Calculated properties

At the HSE06 level, La2Cu2O2SeS (space group P4mm) shows a calculated energy gap of 2.79 eV.
At the HSE06 level, KAg2F4 (space group C2/c) shows a calculated energy gap of 1.71 eV.
According to HSE06, tetragonal ordered K0.5Li0.5TlCl4 (space group I-4, No. 82) has a calculated energy gap of 3.34 eV.
According to HSE06, tetragonal Mg6MnCrO8 (space group P4/mmm, No. 123) has a calculated energy gap of 0.00 eV.
According to r2SCAN, trigonal K3HgNp2O9 (space group P-3m1, No. 164) has a calculated energy gap of 0.00 eV.
At the HSE06 level, monoclinic Tl2MnPuCl8 (space group P2/m, No. 10) shows a calculated energy gap of 1.20 eV.
At the HSE06 level, NaLiBa2H6 (space group Fm-3m) shows a calculated energy gap of 3.15 eV.
According to HSE06, monoclinic FrPN2 (space group C2/c, No. 15) has a calculated energy gap of 4.08 eV.
According to r²SCAN+rVV10, tetragonal Rb2Mg2BiAs (space group P4mm, No. 99) has a calculated energy gap of 1.02 eV.
According to HSE06, tetragonal Y2RuF2 (space group I4/mmm, No. 139) has a calculated energy gap of 0.00 eV.
According to r2SCAN, monoclinic Y2Nb4Ga3C3 (space group C2/c, No. 15) has a calculated energy gap of 0.00 eV.
At the HSE06 level, monoclinic NH4N2SO2F5 (space group P2_1/m, No. 11) shows a calculated energy gap of 5.59 eV.
At the HSE06 level, Ca2CeThAs4 (space group P2/m) shows a calculated energy gap of 0.86 eV.
According to HSE06, monoclinic Bi12MnO20 (space group C2, No. 5) has a calculated energy gap of 2.49 eV.
At the HSE06 level, orthorhombic C6H4N4S (space group Pbcn, No. 60) shows a calculated energy gap of 3.04 eV.
At the r2SCAN level, PbBi3O7 (space group C2221) shows a calculated energy gap of 0.24 eV.
At the HSE06 level, orthorhombic La2(CN2)NI (space group Cmmm, No. 65) shows a calculated energy gap of 2.50 eV.
According to HSE06, LiGaO2 (space group Pna21) has a calculated energy gap of 5.09 eV. When LiGaO2 (Pna21) is measured, the band gap is 5.6 eV (orthorhombic).
According to HSE06, C7H6N2S (space group P21/m) has a calculated energy gap of 4.16 eV.
At the HSE06 level, cubic LiIn5O8 (space group F-43m, No. 216) shows a calculated energy gap of 2.47 eV.
At the HSE06 level, monoclinic Y2AgNpO8 (space group C2/m, No. 12) (remark: Its Ag is formally divalent, but has no moment here. Opposed spins weren't tried, and may lie lower and have a far wider gap, so this state and its values may be false) shows a calculated energy gap of 2.21 eV.
At the HSE06 level, monoclinic C11H14BCoF4 (space group Cc, No. 9) shows a calculated energy gap of 4.07 eV.
At the HSE06 level, monoclinic In2Zr2TiS6 (space group C2/m, No. 12) shows a calculated energy gap of 0.00 eV.
At the HSE06 level, monoclinic CsRbHgCl4 (space group P2_1/m, No. 11) shows a calculated energy gap of 4.10 eV.
According to HSE06, LiCa2CoN2 (space group P42/mnm) has a calculated energy gap of 2.15 eV.
At the HSE06 level, orthorhombic ordered K0.5Li0.5Br (space group Cmcm, No. 63) shows a calculated energy gap of 5.64 eV.
At the HSE06 level, monoclinic Rb2BaP2O6 (space group C2/m, No. 12) shows a calculated energy gap of 6.00 eV.
At the HSE06 level, monoclinic C2H5CuO4P (space group P2_1/c, No. 14) shows a calculated energy gap of 4.21 eV.
According to r²SCAN+rVV10, monoclinic NaHgBrF2 (space group P2_1/m, No. 11) has a calculated energy gap of 2.58 eV.
According to HSE06, Rb4BrClF2 (space group Imma) has a calculated energy gap of 5.76 eV.
According to HSE06, monoclinic Ba2Cr2Ti4O13 (space group C2/m, No. 12) has a calculated energy gap of 3.63 eV.
According to HSE06, monoclinic K3LiRhO4 (space group C2/c, No. 15) has a calculated energy gap of 2.78 eV.